{"formula": "adsorbed atomic I on Si-terminated, (112)-oriented tetragonal WSi2 predosed with W to a coverage of 18.5 × 10¹⁴ atoms/cm²", "case": "surface cell area 1.24 nm²", "xc": "rev-vdW-DF2", "remark": "the layer is metastable", "shortest bond from adsorbate I to surface W [Å]": 2.80}